{"compound": "Cs3Au2I", "space_group": "P4/mmm", "method": "DFT (LDA)", "theoretical band gap E_g [eV]": 1.42}